| crystal | space group | system | functional | workfunction [eV] | expt. |
|---|---|---|---|---|---|
| AuHf2(107) | I4/mmm | - | r2SCAN | 3.95 | - |
| HfPd6Pr(112) | P4/mmm | - | r2SCAN | 4.15 | - |
| Co7Dy3Mn2(10-14) | R-3m | - | r2SCAN | 3.13 | - |
| Nb6Cu7 | R-3m | (10-14) surface | r2SCAN | 4.02 | - |
| Co3Fe2Si(10-10) | P-3m1 | - | r2SCAN | 4.65 | - |
| BTa4Zn(112) | P4/mcc | - | r2SCAN | 3.89 | - |
| C2V3(011) | Cmcm | - | r²SCAN+rVV10 | 4.06 | - |
| NiAgSn2 | P-3m1 | (01-12) surface, no spin | r²SCAN+rVV10 | 4.53 | - |
| CrV(111) | Pm-3m | no spin | PBEsol | 4.11 | - |
| InTi3N2 | P63/mmc | (10-10) surface | r2SCAN | 3.56 | - |
| Pd2Si | P-62m | (20-21) surface | r2SCAN | 4.76 | Pd2Si (P-62m): work function = 5.1 eV (approximate mid-value of reported values) |
| Ti4Ge3Si | P21/m | (012) surface | PBEsol | 4.09 | - |
| PSe4Th5(101) | C2/m | - | r2SCAN | 2.61 | - |
| EuH | Fm-3m | (111) surface | r2SCAN | 3.22 | - |
| C2Ga2Ti3(0001) | P-3m1 | - | r2SCAN | 4.48 | - |
| Fe2Mn3(10-11) | R-3m | - | r2SCAN | 4.04 | - |
| NiRh3(10-10) | P63/mmc | - | r2SCAN | 4.89 | - |
| α-Hg | R-3m | (10-10) surface | r²SCAN+rVV10 | 4.35 | Hg (solid, R-3m): work function = 4.49 eV (83 to 234 K, photoelectric threshold) |
| Ge3HoNi(100) | Cmmm | no spin | r2SCAN | 4.29 | - |
| LiMg3Rh2(100) | Fd-3m | - | r2SCAN | 3.68 | - |
| Cu15AgAl4 | P4/mmm | (115) surface | r2SCAN | 4.84 | - |
| AuSc2(101) | Pnma | - | PBEsol | 3.65 | - |
| HoIr | Pm-3m | (221) surface | r2SCAN | 3.28 | - |
| LuPt2Si | Pnma | (100) surface | r2SCAN | 3.06 | - |